First-principles data

formula & space group & theory & result \\
\hline
SrZnAl & C2/m & r2SCAN & EFG Vzz (Sr) 3.16 ×10²¹ V/m²; electric field gradient asymmetry η at the strontium nucleus 0.04; Sr quadrupolar coupling magnitude 23.3 MHz; highest ν_NQR(Sr) 3.88 MHz; EFG Vzz (Zn) -2.62 ×10²¹ V/m²; electric field gradient asymmetry η at the zinc nucleus 0.77 \\
Li4MnNb2WO12 & P1 & r2SCAN+U & EFG Vzz (Mn) 1.73 ×10²¹ V/m²; electric field gradient asymmetry η at the manganese nucleus 0.14; Mn quadrupolar coupling magnitude 13.8 MHz; highest ν_NQR(Mn) 4.12 MHz; EFG Vzz (W) 9.43 ×10²¹ V/m²; electric field gradient asymmetry η at the tungsten nucleus 0.69 \\